First-principles data

We ran PBEsol on a neutral Pd antisite on the Y site (Pd_Y) in cubic Y2PdGa (Fm-3m) (32 atoms per supercell, pure elements as reference) and found that its defect formation enthalpy ΔH_f is 0.74 eV.